r2SCAN+rVV10 predicts that a wurtzite-type Ga0.67Sc0.33N(0001) capacitor with Al-terminated NiAl(001) electrodes at zero bias (8 cation layers thick, ordered alloy with zigzag minority-cation chains, CsCl-type NiAl strained to match the film, abrupt interfaces, single domain) (remark: this method missed its lab check; includes any change in the interface's bonding) has a change in electron Schottky barrier height on polarization reversal (P away from minus toward the electrode) of -1.05 eV and a λ_eff of the electrode/film interface of -0.038 Å.
PBEsol with a finer k-mesh on r2SCAN+rVV10 geometries predicts that a Pca2_1 Hf0.5Zr0.5O2(111) ferroelectric capacitor with Ir(111) electrodes under short-circuit boundary conditions (6 cation planes thick, ordered alloy, fcc Ir strained to fit the film, abrupt single-domain model, polarization counted from cubic fluorite, with 1/2 H added for each outermost cation at its top interface, at the top electrode) (remark: the same calculation in r2SCAN+rVV10 missed its lab check; includes any change in the interface's bonding) has a change in electron Schottky barrier height on polarization reversal (P away from minus toward the electrode) of 0.16 eV.
PBEsol on r2SCAN+rVV10 geometries gives a shorted capacitor of wurtzite Al0.67Sc0.33N (0001) between Mo(110) electrodes (8 cation planes thick, ordered alloy with zigzag chains of the rarer cation, bcc Mo strained to fit the film, abrupt single-domain model, with Sc in place of all the outermost cations at its top interface, at the bottom electrode) (remark: the same calculation in r2SCAN+rVV10 missed its lab check; carriers spilled into the film in r2SCAN+rVV10, so barriers and fields reflect a pinned band edge, not the interface; includes any change in the interface's bonding) a change in electron Schottky barrier height on polarization reversal (P away from minus toward the electrode) of -0.57 eV.
LDA on r2SCAN+rVV10 geometries predicts that a short-circuited Ru(0001)/ZrO2(111)/Ru(0001) capacitor with a polar Pca2_1 film (6 cation planes thick, hcp Ru strained to fit the film, abrupt single-domain model, polarization counted from cubic fluorite, with 1/2 O added and 1/2 H added for each outermost cation at its top interface, at the top electrode) (remark: the same calculation in r2SCAN+rVV10 missed its lab check; includes any change in the interface's bonding) has a change in electron Schottky barrier height on polarization reversal (P away from minus toward the electrode) of -0.31 eV.
PBEsol with a finer k-mesh on r2SCAN+rVV10 geometries predicts that a wurtzite-type Al0.86B0.14N(0001) capacitor with N-terminated TaN(111) electrodes at zero bias (single-domain film 8 cation planes thick, less abundant cation ordered in zigzag chains, TaN in the rock-salt structure strained to match the film) (remark: the same calculation in r2SCAN+rVV10 missed its lab check; an electrode reconstructed; an interface reacted; includes any change in the interface's bonding) has a change in electron Schottky barrier height on polarization reversal (P away from minus toward the electrode) of -0.60 eV.
PBEsol on r2SCAN+rVV10 geometries predicts that a short-circuited metal-insulator-metal stack (metal: Al(111), insulator: wurtzite Al0.86B0.14N(0001)) (8 cation layers, ordered zigzag chains of the minority cation, mismatch taken up by straining the fcc Al, abrupt interfaces, no domain walls) (remark: the same calculation in r2SCAN+rVV10 missed its lab check; the electrode is strained by up to 5.2%; an electrode reconstructed; includes any change in the interface's bonding) has a change in electron Schottky barrier height on polarization reversal (P away from minus toward the electrode) of -0.03 eV.
LDA on r2SCAN+rVV10 geometries gives polar o-phase (Pca21) Hf0.5Zr0.5O2(001) with RuAl(110) top and bottom contacts shorted together (8 cation planes thick, ordered alloy, CsCl-type RuAl strained to fit the film, abrupt single-domain model, polarization counted from cubic fluorite, with 1 O removed for each outermost cation at its top interface, at the top electrode) (remark: the same calculation in r2SCAN+rVV10 missed its lab check; a band edge may be pinned at the Fermi level; includes any change in the interface's bonding) a change in electron Schottky barrier height on polarization reversal (P away from minus toward the electrode) of 0.93 eV.
PBEsol on r2SCAN+rVV10 geometries predicts that a short-circuited Al(001)/PbTiO3(001)/Al(001) capacitor with a tetragonal P4mm film (16 cation planes thick, ending in TiO2 below and PbO above, fcc Al strained to fit the film, abrupt single-domain model, at the top electrode) (remark: the same calculation in r2SCAN+rVV10 missed its lab check; carriers spilled into the film in r2SCAN+rVV10, so barriers and fields reflect a pinned band edge, not the interface; an electrode reconstructed; sensitive to the k-mesh; includes any change in the interface's bonding) has a change in electron Schottky barrier height on polarization reversal (P away from minus toward the electrode) of -0.04 eV.
PBEsol with a finer k-mesh on r2SCAN+rVV10 geometries predicts that a short-circuited W(110)/Hf0.5Zr0.5O2(001)/W(110) capacitor with a polar Pca2_1 film (8 cation planes thick, ordered alloy, bcc W strained to fit the film, abrupt single-domain model, polarization counted from cubic fluorite, with Ta in place of the metal of the electrode's first plane at its top interface, at the top electrode) (remark: the same calculation in r2SCAN+rVV10 missed its lab check; includes any change in the interface's bonding) has a change in electron Schottky barrier height on polarization reversal (P away from minus toward the electrode) of -0.06 eV.
PBEsol on r2SCAN+rVV10 geometries gives a zero-bias junction of FE Hf0.5Zr0.5O2(001) (Pca2_1) with Ti-terminated TiN(111) on both sides (8 cation planes thick, ordered alloy, rock-salt TiN strained to fit the film, abrupt single-domain model, polarization counted from cubic fluorite, with 1/6 O removed for each outermost cation at its top interface, at the bottom electrode) (remark: the same calculation in r2SCAN+rVV10 missed its lab check; a band edge is near the Fermi level in r2SCAN+rVV10, so carriers may spill into the film; electrons in the film probably pin an interface's barrier; includes any change in the interface's bonding) a change in electron Schottky barrier height on polarization reversal (P away from minus toward the electrode) of 0.37 eV.
PBEsol on r2SCAN+rVV10 geometries predicts that a short-circuited capacitor of tetragonal P4mm PbZr0.5Ti0.5O3(001) with TiN(001) electrodes (17 cation planes thick, ending in PbO, ordered alloy, rock-salt TiN strained to fit the film, abrupt single-domain model) (remark: the same calculation in r2SCAN+rVV10 missed its lab check; the electrode is strained by up to 5.5%; sensitive to spin; a band edge is near the Fermi level in r2SCAN+rVV10, so carriers may spill into the film; electrons in the film probably pin an interface's barrier; includes any change in the interface's bonding) has a change in electron Schottky barrier height on polarization reversal (P away from minus toward the electrode) of -0.43 eV.
RPBE on r2SCAN+rVV10 geometries gives a zero-bias junction of FE ZrO2(001) (Pca2_1) with Ti-terminated TiB2(0001) on both sides (single-domain film of 8 cation layers, sharp interfaces, TiB2 (AlB2 structure) strained to the film lattice, P relative to cubic fluorite) (remark: the same calculation in r2SCAN+rVV10 missed its lab check; includes any change in the interface's bonding) a change in electron Schottky barrier height on polarization reversal (P away from minus toward the electrode) of 0.35 eV.
PBEsol on r2SCAN+rVV10 geometries gives a short-circuited Pd(110)/Hf0.5Zr0.5O2(001)/Pd(110) capacitor with a polar Pca2_1 film (8-cation-plane slab with ordered cations, fcc Pd epitaxially strained to the slab, atomically abrupt contacts, no domain walls, zero of polarization at cubic fluorite) (remark: the same calculation in r2SCAN+rVV10 missed its lab check; an electrode reconstructed; includes any change in the interface's bonding) a change in electron Schottky barrier height on polarization reversal (P away from minus toward the electrode) of -0.49 eV.
r2SCAN+rVV10 predicts that a shorted capacitor of polar (Pca21) Hf0.5Zr0.5O2 (001) between Si-ended CoSi2(001) electrodes (8 cation planes thick, ordered alloy, fluorite-type CoSi2 strained to fit the film, abrupt single-domain model, polarization counted from cubic fluorite, with 1/2 H added for each outermost cation at its top interface, at the top electrode) (remark: this method missed its lab check; the electrode is strained by up to 5.1%; includes any change in the interface's bonding) has a change in electron Schottky barrier height on polarization reversal (P away from minus toward the electrode) of 0.41 eV and a λ_eff of the electrode/film interface of 0.034 Å.
LDA on r2SCAN+rVV10 geometries predicts that a wurtzite Al0.67Sc0.33N (0001) film on a Mo(110) bottom contact and under a W(110) top contact, electrodes shorted (8 cation planes thick, ordered alloy with zigzag chains of the rarer cation, bcc Mo and bcc W strained to fit the film, abrupt single-domain model, at the top electrode) (remark: the same calculation in r2SCAN+rVV10 missed its lab check; includes any change in the interface's bonding) has a change in electron Schottky barrier height on polarization reversal (P away from minus toward the electrode) of -0.48 eV.
PBEsol with a finer k-mesh on r2SCAN+rVV10 geometries gives a zero-bias junction of FE Hf0.5Zr0.5O2(001) (Pca2_1) with C-terminated TiC(111) on both sides (8 cation planes thick, ordered alloy, rock-salt TiC strained to fit the film, single domain, polarization counted from cubic fluorite) (remark: the same calculation in r2SCAN+rVV10 missed its lab check; an electrode reconstructed; an interface reacted; includes any change in the interface's bonding) a change in electron Schottky barrier height on polarization reversal (P away from minus toward the electrode) of -0.47 eV.
RPBE on r2SCAN+rVV10 geometries gives a shorted capacitor of wurtzite Ga0.67Sc0.33N (0001) between Ti-ended TiB2(0001) electrodes (8 cation planes thick, ordered alloy with zigzag chains of the rarer cation, AlB2-type TiB2 strained to fit the film, single domain) (remark: the same calculation in r2SCAN+rVV10 missed its lab check; the electrode is strained by up to 5.3%; an interface reacted; rough, as the potential in the film isn't linear; includes any change in the interface's bonding) a change in electron Schottky barrier height on polarization reversal (P away from minus toward the electrode) of -0.34 eV.
RPBE on r2SCAN+rVV10 geometries gives a shorted capacitor of tetragonal (P4mm) PbZr0.5Ti0.5O3 (001) between Rh-ended RhAl(001) electrodes (17 cation planes thick, ending in PbO, ordered alloy, CsCl-type RhAl strained to fit the film, abrupt single-domain model) (remark: the same calculation in r2SCAN+rVV10 missed its lab check; the electrode is strained by up to 5.2%; includes any change in the interface's bonding) a change in electron Schottky barrier height on polarization reversal (P away from minus toward the electrode) of 0.48 eV.
PBEsol with a finer k-mesh on r2SCAN+rVV10 geometries predicts that (0001)-oriented wurtzite Al0.67Sc0.33N between short-circuited (001)-oriented VN electrodes (8-cation-layer film, minority cations ordered in zigzag chains, NaCl-type VN electrodes strained to the film's lattice, monodomain, sharp interfaces) (remark: the same calculation in r2SCAN+rVV10 missed its lab check; sensitive to spin; includes any change in the interface's bonding) has a change in electron Schottky barrier height on polarization reversal (P away from minus toward the electrode) of 0.68 eV.
LDA on r2SCAN+rVV10 geometries gives a short-circuited Mo(110)/Hf0.5Zr0.5O2(001)/Mo(110) capacitor with a polar Pca2_1 film (8 cation planes thick, ordered alloy, bcc Mo strained to fit the film, abrupt single-domain model, polarization counted from cubic fluorite, with 1/2 O removed and 1/2 F added for each outermost cation at its top interface, at the bottom electrode) (remark: the same calculation in r2SCAN+rVV10 missed its lab check; includes any change in the interface's bonding) a change in electron Schottky barrier height on polarization reversal (P away from minus toward the electrode) of 0.05 eV.
PBEsol on r2SCAN+rVV10 geometries predicts that a Pca2_1 Hf0.5Zr0.5O2(111) ferroelectric capacitor with Rh(111) electrodes under short-circuit boundary conditions (6 cation planes thick, ordered alloy, fcc Rh strained to fit the film, abrupt single-domain model, polarization counted from cubic fluorite, with 1 O added for each outermost cation at its top interface, at the top electrode) (remark: the same calculation in r2SCAN+rVV10 missed its lab check; includes any change in the interface's bonding) has a change in electron Schottky barrier height on polarization reversal (P away from minus toward the electrode) of -0.16 eV.
TASK on r2SCAN+rVV10 geometries gives a shorted capacitor of polar (Pca21) HfO2 (001) between Si-ended MoSi2(001) electrodes (8 cation planes thick, tetragonal MoSi2 strained to fit the film, abrupt single-domain model, polarization counted from cubic fluorite) (remark: the same calculation in r2SCAN+rVV10 missed its lab check; includes any change in the interface's bonding) a change in electron Schottky barrier height on polarization reversal (P away from minus toward the electrode) of -1.05 eV.
PBEsol with a finer k-mesh on r2SCAN+rVV10 geometries gives a short-circuited metal-insulator-metal stack (metal: Pt(111), insulator: wurtzite Al0.67Sc0.33N(0001)) (8 cation planes thick, ordered alloy with zigzag chains of the rarer cation, fcc Pt strained to fit the film, single domain, with In in place of all the outermost cations at its top interface, at the bottom electrode) (remark: the same calculation in r2SCAN+rVV10 missed its lab check; a band edge is near the Fermi level in r2SCAN+rVV10, so carriers may spill into the film; an interface reacted; includes any change in the interface's bonding) a change in electron Schottky barrier height on polarization reversal (P away from minus toward the electrode) of -0.05 eV.
RPBE on r2SCAN+rVV10 geometries gives a short-circuited W(110)/HfO2(001)/W(110) capacitor with a polar Pca2_1 film (film thickness 8 cation planes, BCC W electrodes strained to the film, sharp interfaces, single domain, cubic fluorite reference for P) (remark: the same calculation in r2SCAN+rVV10 missed its lab check; includes any change in the interface's bonding) a change in electron Schottky barrier height on polarization reversal (P away from minus toward the electrode) of -0.46 eV.
r2SCAN+rVV10 predicts that a short-circuited Hf(0001)/ZrO2(001)/Hf(0001) capacitor with a polar Pca2_1 film (8-cation-layer monodomain film, sharp interfaces, hcp Hf electrodes strained to the film lattice, P referenced to cubic fluorite) (remark: this method missed its lab check; includes any change in the interface's bonding) has a change in electron Schottky barrier height on polarization reversal (P away from minus toward the electrode) of 0.15 eV and a λ_eff of the electrode/film interface of 0.012 Å.
PBEsol on r2SCAN+rVV10 geometries gives a short-circuited Ir(001)/PbZr0.5Ti0.5O3(001)/Ir(001) capacitor with a tetragonal P4mm film (17 cation planes, (Zr,Ti)O2-terminated ordered alloy, face-centred cubic Ir strained to fit the film, abrupt monodomain) (remark: the same calculation in r2SCAN+rVV10 missed its lab check; carriers spilled into the film in r2SCAN+rVV10, so barriers and fields reflect a pinned band edge, not the interface; includes any change in the interface's bonding) a change in electron Schottky barrier height on polarization reversal (P away from minus toward the electrode) of 1.08 eV.
TASK on r2SCAN+rVV10 geometries gives a short-circuited Mo(110)/HfO2(001)/Mo(110) capacitor with a polar Pca2_1 film (8 cation planes thick, bcc Mo strained to fit the film, abrupt single-domain model, polarization counted from cubic fluorite, with 1/2 H added for each outermost cation at its top interface, at the top electrode) (remark: the same calculation in r2SCAN+rVV10 missed its lab check; includes any change in the interface's bonding) a change in electron Schottky barrier height on polarization reversal (P away from minus toward the electrode) of -0.46 eV.
r2SCAN+rVV10 predicts that a shorted capacitor of wurtzite Al0.67Sc0.33N (0001) on Ti-ended TiN(111) and under W(110) (8 cation planes thick, ordered alloy with zigzag chains of the rarer cation, rock-salt TiN and bcc W strained to fit the film, abrupt single-domain model, at the top electrode) (remark: this method missed its lab check; the bottom electrode is strained by up to 5.6%; includes any change in the interface's bonding) has a change in electron Schottky barrier height on polarization reversal (P away from minus toward the electrode) of -0.46 eV and a λ_eff of the electrode/film interface of -0.018 Å.
spin-polarized r2SCAN+rVV10 on geometries relaxed without spin predicts that a wurtzite-type Al0.67Sc0.33N(0001) capacitor with Ti-terminated TiN(111) electrodes at zero bias (8 cation planes thick, ordered alloy with zigzag chains of the rarer cation, rock-salt TiN strained to fit the film, single domain, with 1/3 O added for each outermost cation at its top interface, at the bottom electrode) (remark: the same calculation in r2SCAN+rVV10 missed its lab check; the electrode is strained by up to 5.6%; an interface reacted; sensitive to spin; carriers spilled into the film in r2SCAN+rVV10, so barriers and fields reflect a pinned band edge, not the interface; includes any change in the interface's bonding) has a change in electron Schottky barrier height on polarization reversal (P away from minus toward the electrode) of -1.15 eV.
PBEsol on r2SCAN+rVV10 geometries gives a short-circuited metal-insulator-metal stack (metal: Pd(111), insulator: wurtzite Ga0.67Sc0.33N(0001)) (8 cation layers, ordered zigzag chains of the minority cation, mismatch taken up by straining the fcc Pd, abrupt interfaces, no domain walls) (remark: the same calculation in r2SCAN+rVV10 missed its lab check; includes any change in the interface's bonding) a change in electron Schottky barrier height on polarization reversal (P away from minus toward the electrode) of 0.15 eV.
LDA on r2SCAN+rVV10 geometries gives a short-circuited Pt(111)/Hf0.5Zr0.5O2(001)/Pt(111) capacitor with a polar Pca2_1 film (8-cation-plane slab with ordered cations, fcc Pt epitaxially strained to the slab, atomically abrupt contacts, no domain walls, zero of polarization at cubic fluorite) (remark: the same calculation in r2SCAN+rVV10 missed its lab check; the electrode is strained by up to 5.7%; an electrode reconstructed; includes any change in the interface's bonding) a change in electron Schottky barrier height on polarization reversal (P away from minus toward the electrode) of -0.39 eV.
RPBE on r2SCAN+rVV10 geometries predicts that a shorted capacitor of polar (Pca21) Hf0.5Zr0.5O2 (001) on Ti-ended TiN(111) and under Au(111) (8 cation planes thick, ordered alloy, rock-salt TiN and fcc Au strained to fit the film, abrupt single-domain model, polarization counted from cubic fluorite, at the top electrode) (remark: the same calculation in r2SCAN+rVV10 missed its lab check; an electrode reconstructed; includes any change in the interface's bonding) has a change in electron Schottky barrier height on polarization reversal (P away from minus toward the electrode) of -1.03 eV.